Calculated properties

Ti2SiGe (100) [C2/m, #12], 8.7 Å thick film by r²SCAN → DOS within ~0.2 eV of EF 0.631 states/eV per atom
Al5Co, (001)-oriented film, ~13 Å slab cut parallel to {111} of the cubic parent structure, with In occupying the outermost Al sites by GGA-PBEsol → DOS within ~0.2 eV of EF 0.560 states/eV per atom
dimanganese antimonide (100) [P4/nmm, #129], 5.8 Å thick film by GGA-PBEsol (remark: not the ground state) → DOS within ~0.2 eV of EF 1.104 states/eV per atom, largest local magnetic moment (spin contribution) 3.541 Bohr magnetons
CoPtO2 (11-20) [R-3m, #166], 8.4 Å thick film by PBE+U → DOS within ~0.2 eV of EF 0.299 states/eV per atom
Al3Ru2 (001) [I4/mmm, #139], 21.4 Å thick film by LDA (remark: doubtful) → DOS within ~0.2 eV of EF 0.232 states/eV per atom
MoPt2-type Ni2V (010), 8.8 Å thick film by LDA → DOS within ~0.2 eV of EF 1.243 states/eV per atom
Al2CuAg (110) [P4mm, #99], 9.9 Å thick film by r²SCAN → DOS within ~0.2 eV of EF 0.411 states/eV per atom
Cu3Ni2, (001)-oriented film, ~12 Å slab cut parallel to {110} of the cubic parent structure, with Rh occupying the outermost Cu sites by GGA-PBE → DOS within ~0.2 eV of EF 1.192 states/eV per atom, spin polarisation near the Fermi level -22.50 %, largest local magnetic moment (spin contribution) 0.533 Bohr magnetons
ZrTa2C3 [Immm], (001) surface, 14.5 Å film by GGA-PBE → DOS within ~0.2 eV of EF 0.287 states/eV per atom
LaSbTe, (100)-oriented film, thickness ≈ 9 Å, indices referred to the ordered cell, P substituted for the outermost Te by r²SCAN → DOS within ~0.2 eV of EF 0.591 states/eV per atom
WNb3Ta2C6 (100) [C2/m, #12], 9.4 Å thick film by GGA-PBEsol → DOS within ~0.2 eV of EF 0.392 states/eV per atom
copper (110) [Fm-3m, #225], 7.6 Å thick film by GGA-PBEsol → DOS within ~0.2 eV of EF 0.331 states/eV per atom
SnIn (10-10) [P63/mmc, #194], 8.0 Å thick film by GGA-PBE → DOS within ~0.2 eV of EF 0.663 states/eV per atom
NiCu [P4/mmm, #123] by GGA-PBEsol → DOS within ~0.2 eV of EF 0.945 states/eV per atom, spin polarisation near the Fermi level -61.90 %, largest local magnetic moment (spin contribution) 0.667 Bohr magnetons
WC-type VN [P-6m2] by GGA-PBEsol (remark: doubtful) → DOS within ~0.2 eV of EF 0.152 states/eV per atom
Fe2SrO3 (100) [Cmmm, #65], 5.8 Å thick film by GGA-PBEsol → DOS within ~0.2 eV of EF 0.600 states/eV per atom, spin polarisation near the Fermi level -91.95 %, largest local magnetic moment (spin contribution) 3.020 Bohr magnetons